Crystal & Symmetry & System & Theory & Remark & Result \\
\hline
AgPd2Sn4 & R-3m & on the lattice of AgCu2Sn4 & MS1 & doubtful & density of states within about 0.2 eV of the Fermi energy 0.330 states/eV per atom \\
CoTiVO$_4$ & Cm & - & r²SCAN & - & density of states within about 0.2 eV of the Fermi energy 0.279 states/eV per atom; maximum site-projected spin moment 2.487 Bohr magnetons \\
TiSnS2Se2 & C2/m & - & rVV10 & - & density of states within about 0.2 eV of the Fermi energy 0.265 states/eV per atom \\
Sc$_4$RhCo$_2$Zn & R-3m & - & r²SCAN & doubtful: a missing or small moment may come from starting with too little spin, or none & density of states within about 0.2 eV of the Fermi energy 0.476 states/eV per atom \\
Ti$_5$Mo$_4$Ir & P4/mmm & - & r²SCAN & - & density of states within about 0.2 eV of the Fermi energy 1.268 states/eV per atom \\
B2 CoGa & - & -0.75% biaxial strain parallel to (111) & OFR2 & - & density of states within about 0.2 eV of the Fermi energy 0.664 states/eV per atom; Fermi-surface average of v$_F$ 2.619 10⁵ m/s; strain energy 2.107 meV per atom; direction-averaged in-plane stress σ$_{ip}$ (positive for tension) -3.085 GPa \\
NdCuSi & P4/nmm & - & AM05+U+SOC & - & density of states within about 0.2 eV of the Fermi energy 0.543 states/eV per atom; maximum site-projected spin moment 2.916 Bohr magnetons; largest magnitude of the atomic orbital moment μ$_L$ 3.253 Bohr magnetons \\
VMnIrAu & Pmmm & - & r2SCAN+rVV10 & doubtful & density of states within about 0.2 eV of the Fermi energy 0.469 states/eV per atom; Fermi-surface average of v$_F$ 3.982 10⁵ m/s; spin polarization around the Fermi energy -63.61 %; maximum site-projected spin moment 3.734 Bohr magnetons; orbital magnetic moment of the most magnetic element 0.004 Bohr magnetons \\
CaAuAs & P-6m2 & - & PBEsol+D3(BJ) & - & density of states within about 0.2 eV of the Fermi energy 0.313 states/eV per atom; Fermi-surface average of v$_F$ 4.792 10⁵ m/s \\
MnAu$_2$Sn & Fm-3m & - & MS2 & - & density of states within about 0.2 eV of the Fermi energy 0.262 states/eV per atom; Fermi-surface average of v$_F$ 9.046 10⁵ m/s; spin polarization around the Fermi energy -31.16 %; maximum site-projected spin moment 3.985 Bohr magnetons \\
BaZnCd6 & P4/mmm & +2% biaxial strain in the (110) plane, other dimensions held & r2SCAN+SOC & - & density of states within about 0.2 eV of the Fermi energy 0.467 states/eV per atom \\
SbB$_3$N$_4$ & Amm2 & - & GGA-PBEsol & - & density of states within about 0.2 eV of the Fermi energy 0.120 states/eV per atom \\
HfW$_3$N$_2$ & P4mm & - & GGA-PBEsol & - & density of states within about 0.2 eV of the Fermi energy 0.324 states/eV per atom; polycrystalline shear modulus in the Voigt-Reuss-Hill approximation 167.5 GPa; polycrystalline Young's modulus (Hill) 428.6 GPa; C11 532.3 GPa; C12 246.5 GPa; C13 197.8 GPa \\
Pt$_2$In & P6$_3$/mmc & at 5 GPa & vdW-DF3-opt2 & - & density of states within about 0.2 eV of the Fermi energy 0.286 states/eV per atom \\
TiRu2Si & Fm-3m & +0.5% uniaxial strain along [110] & GGA-PBEsol & - & density of states within about 0.2 eV of the Fermi energy 0.035 states/eV per atom; strain energy 0.309 meV per atom; tension-positive uniaxial stress 1.729 GPa \\
Pt$_4$Ru$_5$ & I4/mmm & - & GGA-PBEsol & doubtful: the k-mesh, or the interpolation on it, may be too coarse & density of states within about 0.2 eV of the Fermi energy 1.150 states/eV per atom \\
Ga$_3$BNAs$_3$ & Cm & - & MS0 & - & density of states within about 0.2 eV of the Fermi energy 0.060 states/eV per atom \\
V2TiZr2N5 & R3m & +1.5% uniaxial strain along [0001], other dimensions held & GGA-PBEsol & - & density of states within about 0.2 eV of the Fermi energy 0.507 states/eV per atom; strain energy 2.952 meV per atom; tension-positive uniaxial stress 6.811 GPa \\
SnHfMoS$_6$ & P3m1 & at 6 GPa & optB86b-vdW & - & density of states within about 0.2 eV of the Fermi energy 0.206 states/eV per atom \\
Mg$_4$Au$_3$Ga & R-3m & - & r2SCAN+rVV10 & - & density of states within about 0.2 eV of the Fermi energy 0.269 states/eV per atom \\
IrRh$_6$In & P4/mmm & under uniaxial strain of +3% in the [001] direction & HSE & - & density of states within about 0.2 eV of the Fermi energy 0.594 states/eV per atom \\
Hf$_2$MoSe$_2$Te$_4$ & P3m1 & - & OFR2 & - & density of states within about 0.2 eV of the Fermi energy 0.318 states/eV per atom \\
Hf3P4 & C2/m & - & SOGGA11 & - & density of states within about 0.2 eV of the Fermi energy 0.171 states/eV per atom \\
TaNiAgAl & F-43m & - & HSE12 & - & density of states within about 0.2 eV of the Fermi energy 0.389 states/eV per atom; Fermi-surface average of v$_F$ 4.756 10⁵ m/s; polycrystalline shear modulus in the Voigt-Reuss-Hill approximation 45.66 GPa; polycrystalline Young's modulus (Hill) 125.3 GPa; C11 185.2 GPa; C12 152.3 GPa \\